Simulation summary

At the r²SCAN on HSE06 geometries level, F on O's site next to N on O's site in HfZrO4 (Pc) (polar orthorhombic phase, Hf and Zr in alternate (001) planes, charge -1, spin 1/2, on the O site with 1 Hf and 2 Zr at a mean 2.11 Å and the O site with 2 Hf and 2 Zr at a mean 2.19 Å, about C1 symmetry, nucleus: Zr with 6 O at 2.11 to 2.41 Å and 1 F at 2.17 Å, with the most spin) (remark: not checked against measurements) shows a quadrupole coupling eQVzz/h of ⁹¹Zr of 21.3 MHz.
According to rev-vdW-DF2, SiHCH3(ads) → CH3(ads) + SiH(ads) on HfSi(210) (Si termination, cell axes b < c < a) (remark: this method missed its lab check) has an activation barrier from the adsorbed reactant of 1.09 eV.